DFT results

When a C atom (bonded to 3 H and C; one of 4 alike) of gaseous isopropoxodimethylaluminium dimer ([AlMe2(OiPr)]2) (isolated gas-phase molecule) is calculated with PBEsol ΔSCF on r2SCAN+rVV10 geometries (remark: its lab check passed, but lacked some of these elements), the C 1s BE (vs. E_vac, one-point calibration to experiment) is 290.67 eV and the C 1s CLS relative to C coordinated to 4 H in an isolated CH4 molecule is -0.17 eV. We ran r2SCAN ΔSCF on r2SCAN+rVV10 geometries on a C atom (bonded to 3 H and C; one of 12 alike) of gaseous tetrakis(tert-butoxo)titanium (Ti(OtBu)4) (isolated molecule) and found that its C 1s BE (vs. E_vac, one-point calibration to experiment) is 290.04 eV, its C 1s CLS relative to C coordinated to 4 H in an isolated CH4 molecule is -0.80 eV, its initial-state contribution to the C 1s core-level shift relative to C bonded to 4 H in gas-phase CH4 is 0.13 eV and its screening contribution to the C 1s binding energy shift with respect to C bound to 4 H atoms in gaseous CH4 is -0.93 eV. When a C atom (bonded to 3 H and C; 2.9 Å above the adsorbate-free surface's top heavy atom) of intact adsorbed AlEt3 on O-covered Mo(110) (0.50 ML, threefold sites, 2×1) (θ = 0.89 nm⁻²) is calculated with RPBE ΔSCF on r2SCAN+rVV10 geometries (remark: its lab check passed, but had no case like this; at best metastable, as a reacted form is lower), the C 1s binding energy (referenced to the Fermi level, calibrated to one measured line) is 284.31 eV. We ran RPBE ΔSCF on r2SCAN+rVV10 geometries on a C atom (in C4H12NSi; bonded to 3 H and N; one of 2 alike) of reacted SiMe3(NMe2) (split into C4H12NSi (on Ir and O) and CH3 (on O)) on O-covered Ir(111) (0.25 ML, fcc sites, 2×2) (θ = 0.98 nm⁻²) (remark: its lab check passed, but had no case like this; other products may be lower) and found that its C 1s binding energy (referenced to the Fermi level, calibrated to one measured line) is 285.25 eV. We ran PBEsol ΔSCF on r2SCAN+rVV10 geometries on a C atom (in C4H12NSi; bonded to 3 H and Si; one of 2 alike) of the adsorbed product of the step N-H* + SiMe2(NMe2)2 → N-SiMe2(NMe2)* + HNMe2 on NH2/NH-terminated β-Si3N4(0001) with 6.0 NH2 nm⁻² and 6.0 NH nm⁻² (θ = 0.67 nm⁻²) (remark: its lab check passed, but had no case like this; the product may have lower forms) and found that its E_B(C 1s) (adsorbate-free surface E_vac = 0, calibrated to one experimental line) is 288.32 eV. We ran RPBE ΔSCF on r2SCAN+rVV10 geometries on a C atom (in C2H6In; bonded to 3 H and In, and to Ti of the surface) of reacted InMe3 (split into C2H6In (on Si and Ti) and CH3 (on Si)) on pristine (001) facet of C54-type TiSi2 (θ = 0.64 nm⁻²) (remark: its lab check passed, but had no case like this; the thin slab distorts; the surface is metastable, as it has a lower form; other products may be lower) and found that its C 1s binding energy (referenced to the Fermi level, calibrated to one measured line) is 283.95 eV. We ran RPBE ΔSCF on r2SCAN+rVV10 geometries on a C atom (bonded to 2 H, N and C; one of 2 alike) of gaseous tetramethylethylenediamine (tmeda) (isolated molecule) and found that its C 1s BE (vs. E_vac, one-point calibration to experiment) is 290.92 eV and its C 1s CLS relative to C coordinated to 4 H in an isolated CH4 molecule is 0.08 eV. We ran HSE06 ΔSCF on r2SCAN+rVV10 geometries on a C atom (in C9H23HfN3; bonded to H, N and C) of the adsorbed product of the step O-Hf(NEtMe)3* + H → O-Hf(NEtMe)2(NMeCHMe)* + H2 (earlier: Hf(NEtMe)4 binds at O-H and loses NEtMe as HNEtMe) on hydroxylated α-cristobalite SiO2(101) (single silanols, 4.9 OH/nm²) (θ = 0.61 nm⁻²) (remark: its lab check passed, but had no case like this; the product may have lower forms; about the mean of a spin-split line) and found that its E_B(C 1s) (adsorbate-free surface E_vac = 0, calibrated to one experimental line) is 289.85 eV. We ran HSE06 ΔSCF on r2SCAN+rVV10 geometries on a C atom (bonded to 3 H and C; one of 12 alike) of gaseous tris(N,N'-diisopropylformamidinato)indium (In(iPr-fmd)3) (isolated molecule) (remark: its lab check passed, but lacked some of these elements) and found that its C 1s BE (vs. E_vac, one-point calibration to experiment) is 289.82 eV and its C 1s CLS relative to C coordinated to 4 H in an isolated CH4 molecule is -1.02 eV. We ran PBEsol ΔSCF on r2SCAN+rVV10 geometries on a C atom (bonded to H, C and S, and to Ni of the surface) of intact adsorbed thiophene on bare NiSi(010), in the setting Pnma, whose b is the shortest axis (coverage 0.89 per nm²) (remark: its lab check passed, but had no case like this; the thin slab distorts; the surface is metastable, as it has a lower form) and found that its C 1s binding energy (referenced to the Fermi level, calibrated to one measured line) is 285.00 eV. We ran PBEsol ΔSCF on r2SCAN+rVV10 geometries on a C atom (bonded to 4 Cl) of gaseous carbon tetrachloride (CCl4) (isolated gas-phase molecule) and found that its C 1s BE (vs. E_vac, one-point calibration to experiment) is 296.58 eV and its C 1s CLS relative to C coordinated to 4 H in an isolated CH4 molecule is 5.74 eV. When a C atom (in C8H11O2Si; bonded to 3 H and O; one of 2 alike) of the adsorbed product of the step O-H* + SiPh(OMe)3 → O-SiPh(OMe)2* + MeOH on (-111)-oriented monoclinic HfO2 after surface hydroxylation (2.3 × 10¹⁴ terminal and 2.3 × 10¹⁴ bridging OH groups/cm²) (θ = 0.76 nm⁻²) is calculated with PBEsol ΔSCF on r2SCAN+rVV10 geometries (remark: its lab check passed, but had no case like this; the product may have lower forms), the E_B(C 1s) (adsorbate-free surface E_vac = 0, calibrated to one experimental line) is 290.91 eV. We ran r2SCAN ΔSCF on r2SCAN+rVV10 geometries on a C atom (bonded to H and 2 C; one of 2 alike) of gaseous bis(acetylacetonato)nickel (Ni(acac)2) (isolated gas-phase molecule) (remark: its lab check passed, but lacked some of these elements) and found that its C 1s BE (vs. E_vac, one-point calibration to experiment) is 289.42 eV, its C 1s CLS relative to C coordinated to 4 H in an isolated CH4 molecule is -1.42 eV, its initial-state contribution to the C 1s core-level shift relative to C bonded to 4 H in gas-phase CH4 is 0.19 eV and its screening contribution to the C 1s binding energy shift with respect to C bound to 4 H atoms in gaseous CH4 is -1.61 eV. We ran HSE06 ΔSCF on r2SCAN+rVV10 geometries on a C atom (bonded to H and 2 C; one of 3 alike) of gaseous tris(acetylacetonato)aluminium (Al(acac)3) (isolated gas-phase molecule) (remark: its lab check passed, but lacked some of these elements) and found that its C 1s BE (vs. E_vac, one-point calibration to experiment) is 289.32 eV and its C 1s CLS relative to C coordinated to 4 H in an isolated CH4 molecule is -1.52 eV. We ran r2SCAN ΔSCF on r2SCAN+rVV10 geometries on a C atom (bonded to 2 H, C and Ru; one of 2 alike) of gaseous (2,4-dimethylpentadienyl)(ethylcyclopentadienyl)ruthenium (Ru(EtCp)(dmpd)) (isolated gas-phase molecule) (remark: its lab check passed, but lacked some of these elements) and found that its C 1s BE (vs. E_vac, one-point calibration to experiment) is 289.03 eV, its C 1s CLS relative to C coordinated to 4 H in an isolated CH4 molecule is -1.81 eV, its initial-state contribution to the C 1s core-level shift relative to C bonded to 4 H in gas-phase CH4 is 0.10 eV and its screening contribution to the C 1s binding energy shift with respect to C bound to 4 H atoms in gaseous CH4 is -1.91 eV. We ran HSE06 ΔSCF on r2SCAN+rVV10 geometries on a C atom (in C4H10Ga; bonded to 2 H, C and Ga) of reacted GaEt3 (split into C4H10Ga (on Al and O) and C2H5 (on Al)) on clean (0001) face of Al2O3 in the alpha phase (θ = 0.73 nm⁻²) (remark: its lab check passed, but had no case like this; other products may be lower) and found that its E_B(C 1s) (adsorbate-free surface E_vac = 0, calibrated to one experimental line) is 289.77 eV.